orthorhombic NiSi (space group Pnma, orthorhombic), MnP-type, b < a < c, (101)[010] shear, all other stress components relaxed by RPBE (remark: not well converged with the k-mesh, so an early peak may not be real) → true stress in shear at 11.4% strain 9.95 GPa, true stress in shear at 12.2% strain 9.85 GPa, true stress in shear at 13.1% strain 9.70 GPa, true stress in shear at 14% strain 9.74 GPa, true stress in shear at 15.8% strain 10.0 GPa, true stress in shear at 17.5% strain 10.5 GPa